DFT results

* GaAlNP [Pmc2_1, #26], (110)-oriented surface, 6.1-Å-thick slab: HSE06 hybrid DFT surface energy 0.69 J m⁻²
* FeIr2Rh [I-4m2, #119], (100)-oriented surface, 3.8-Å-thick slab: DFT (PBEsol) surface energy 2.91 J m⁻²
* Ga2AlBAs4 [Cm, #8], (010)-oriented surface, 9.6-Å-thick slab: r2SCAN+rVV10 surface energy 0.82 J m⁻²
* CeIrSb [Pnma, #62], (010)-oriented surface, 9.1-Å-thick slab: vdW-DF-cx (remark: doubtful: it includes the strain energy of another functional's geometry) surface energy 1.39 J m⁻²
* SrIr2Si2 [P4/nmm, #129], (100)-oriented surface, 6.2-Å-thick slab: BLYP (remark: doubtful: it includes the strain energy of another functional's geometry) surface energy 0.91 J m⁻²
* In4GaTe3Se2 [R3m, #160], (010)-oriented surface, 8.4-Å-thick slab: mBEEF (remark: doubtful: it includes the strain energy of another functional's geometry) surface energy 0.10 J m⁻²
* ZrTaIr2 [P4/mmm], (110) surface, 4.2 Å film: PET-OMAD-S (machine-learned potential) surface energy 2.31 J m⁻²
* WRhPt [I4mm, #107], (110)-oriented surface, 11.7-Å-thick slab: r2SCAN meta-GGA surface energy 2.83 J m⁻²
* YAl [Cmcm, #63], (001)-oriented surface, 11.0-Å-thick slab: HSE06 hybrid DFT (remark: doubtful: it includes the strain energy of another functional's geometry) surface energy 1.16 J m⁻²
* Zr2Co2Al [P4/mbm, #127], (100)-oriented surface, 3.4-Å-thick slab: r2SCAN meta-GGA surface energy 2.01 J m⁻²
* BaIrIn2 [Cmcm, #63], (110)-oriented surface, 4.1-Å-thick slab: DFT (PBEsol) surface energy 0.83 J m⁻²
* RuNi4 [Immm, #71], (001)-oriented surface, 12.4-Å-thick slab: r2SCAN-L (remark: doubtful: it includes the strain energy of another functional's geometry) surface energy 2.24 J m⁻²
* Sc6Au5Ag [Cmmm, #65], (010)-oriented surface, 21.5-Å-thick slab: SevenNet-0 (machine-learned potential) surface energy 0.78 J m⁻²
* AgAlO2 [I-42d, #122], (110)-oriented surface, 5.2-Å-thick slab: r2SCAN meta-GGA surface energy 1.50 J m⁻²
* K2Na2HgAs2 [R-3m, #166], (11-20)-oriented surface, 13.3-Å-thick slab: r2SCAN+D3(BJ)-ATM surface energy 0.37 J m⁻²
* InGa3N2Sb2 [R3m, #160], (11-20)-oriented surface, 3.8-Å-thick slab: HSE06 hybrid DFT (remark: doubtful: it includes the strain energy of another functional's geometry) surface energy 0.01 J m⁻²
* Zr4In2N [I4_1/amd, #141], (001)-oriented surface, 13.8-Å-thick slab: HISS (remark: doubtful: it includes the strain energy of another functional's geometry) surface energy 1.26 J m⁻²
* Sc6N5 [C2/m, #12], (110)-oriented surface, 9.1-Å-thick slab: MACE-MPA-0 (machine-learned potential) surface energy 1.65 J m⁻²
* Hf2MoPd [Fm-3m, #225], (110)-oriented surface, 11.5-Å-thick slab: WC (remark: doubtful: it includes the strain energy of another functional's geometry) surface energy 2.24 J m⁻²
* Sc2Ag3 [I4/mmm, #139], (110)-oriented surface, 4.9-Å-thick slab: PET-OMat-S (machine-learned potential) surface energy 0.98 J m⁻²
* Ba3LaAg4 [P4/mmm], (110) surface, 11.1 Å film: DFT (PBEsol) surface energy 0.54 J m⁻²
* Y3Ir2AgIn3 [P-62m, #189], (10-10)-oriented surface, 6.6-Å-thick slab: DFT (PBEsol) surface energy 1.47 J m⁻²
* RaGaAs [P3m1, #156], (11-20)-oriented surface, 8.7-Å-thick slab: HSE06 hybrid DFT surface energy 0.38 J m⁻²
* MoVC2 [P-3m1, #164], (10-10)-oriented surface, 12.4-Å-thick slab: DFT (PBEsol) surface energy 2.23 J m⁻²
* RbKS [Pnma], (001) surface, 9.4 Å film: N12-SX (remark: doubtful: it includes the strain energy of another functional's geometry) surface energy 0.25 J m⁻²
* In2SbSe [P4/mmm, #123], (110)-oriented surface, 5.9-Å-thick slab: r2SCAN+D4+SOC (remark: doubtful: it includes the strain energy of another functional's geometry) surface energy 0.33 J m⁻²
* Sc2RuNi [P4/mmm, #123], (110)-oriented surface, 6.7-Å-thick slab: DFT (PBEsol) surface energy 1.99 J m⁻²
* Cs2NaVO4 [P2_1/m, #11], (010)-oriented surface, 9.2-Å-thick slab: HSE03+SOC (remark: doubtful: it includes the strain energy of another functional's geometry) surface energy 0.33 J m⁻²
* Ga4NP2As [P3m1, #156], (11-20)-oriented surface, 7.4-Å-thick slab: r2SCAN meta-GGA (remark: doubtful: the reference from which the result counts may be unsound) surface energy 0.40 J m⁻²
* CaZnIn [P-62m, #189], (10-10)-oriented surface, 6.3-Å-thick slab: MACE-MPA-0 (machine-learned potential) surface energy 0.74 J m⁻²
* Zr4C2SbS [P-6m2], (11-20) surface, 8.5 Å film: HSE06 hybrid DFT (remark: doubtful: it includes the strain energy of another functional's geometry) surface energy 2.04 J m⁻²
* Ta3WMo2 [Cmmm, #65], (100)-oriented surface, 6.9-Å-thick slab: r2SCAN+SOC surface energy 2.91 J m⁻²